Computed values

* Cs2PdH6 [Fm-3m]: DFT-PBEsol conduction-band effective mass 1.03 m_0
* RbInSnBr<sub>6</sub> [P312, trigonal]: DFT-r2SCAN conduction-band effective mass 0.93 m_0
* In<sub>4</sub>GeO<sub>8</sub> [C2/m, monoclinic]: DFT-r2SCAN conduction-band effective mass 0.23 m_0
* Li<sub>2</sub>TeBr<sub>6</sub> [P-31m, trigonal]: MVS conduction-band effective mass 0.91 m_0
* Mg<sub>2</sub>Pb<sub>4</sub>Se<sub>5</sub>Te [P3m1, trigonal]: DFT-PBEsol conduction-band effective mass 0.47 m_0
* Rb<sub>2</sub>YScS<sub>4</sub> [P-3m1, trigonal]: LDA (VWN) conduction-band effective mass 0.73 m_0
* Cd<sub>3</sub>Zn<sub>4</sub>Se<sub>7</sub> [R3, rhombohedral]: r²SCAN+rVV10 conduction-band effective mass 0.11 m_0
* MgBeSi2P4 [I-4]: DFT (LDA) conduction-band effective mass 0.41 m_0